Simulation summary

Compound, Symmetry, Theory, Remark, Result
orthorhombic B4 V1 Y1, "Pbam, No. 55", DFT (r2SCAN), -, formation energy -0.77 eV per atom
tetragonal Ba2 Cl1 Cs1 S4 Sn1, "I4/mcm, No. 140", r2SCAN+rVV10, -, hole mass (in the ab plane) 2.6 m_e; hole mass (along c) 0.94 m_e
La2LuS3, P-3m1, DFT (r2SCAN), -, colour CIELAB (L*) 72; colour CIELAB (a*) 16; colour CIELAB (b*) 26; colour CIELAB (C*) 31
tetragonal Fe1 Mo1 Ta6, "I4/mmm, No. 139", DFT (r2SCAN), -, largest spin moment within a sphere 1.64 μB
tetragonal Ga1 In2 Sn1, "P4/mmm, No. 123", DFT (r2SCAN), -, field gradient Vzz (In) 6.13 ×10²¹ V/m²; field gradient's asymmetry (In) 0.12; quadrupole coupling size (In) 114 MHz; highest NQR line (In) 19.1 MHz; field gradient Vzz (Ga) 4.01 ×10²¹ V/m²; field gradient's asymmetry (Ga) 0.00
monoclinic C7H19IN2, "P2_1, No. 4", r2SCAN+rVV10 shifted to the HSE06 gap, -, refractive index at 589 nm (at 22° from c) 1.66; refractive index at 589 nm (at 14° from a) 1.67; refractive index at 589 nm (along b) 1.68
monoclinic Cl2 Pd1 Se2, "C2/m, No. 12", r2SCAN+rVV10, -, electron mass within layers 0.87 m_e; electron density of states mass 4.6 m_e; effective density of conduction states at 300 K 2.5e+20 per cm³; distance to the next conduction band 0.42 eV; hole mass 0.37 m_e; hole mass within layers 0.26 m_e
CsLaCdSe3, Cmcm, r2SCAN+rVV10 shifted to the HSE06 gap, -, refractive index at 589 nm (along a) 2.46; refractive index at 589 nm (along b) 2.33; refractive index at 589 nm (along c) 2.47
tetragonal Co1 Ni4 Pd3, "I4/mmm, No. 139", DFT (r2SCAN), -, nearest neighbours (Co–Ni) 2.53 Å; nearest neighbours (Ni–Pd) 2.53 Å
hexagonal Cs1 O2 Sm1, "P6_3/mmc, No. 194", DFT (r2SCAN), 4f levels left out, gap slope with pressure 12.1 meV/GPa; calculated gap slope with log volume -0.96 eV; calculated least direct gap slope with log volume -1.02 eV; hydrostatic bulk modulus 79.5 GPa
cubic Ba1 Ge1 Ni1, "P2_13, No. 198", DFT (r2SCAN), -, "electrons per atom (filled shells, Ge 4p) 3.6; band centre from the Fermi level (filled shells, Ge 4p) -2.30 eV"
orthorhombic Cr1 Ir1 Mo1 Rh1, "Pmmm, No. 47", DFT (r2SCAN), -, elastic constant (C11) 436 GPa; elastic constant (C12) 192 GPa; elastic constant (C13) 169 GPa; elastic constant (C22) 368 GPa; elastic constant (C23) 187 GPa; elastic constant (C33) 346 GPa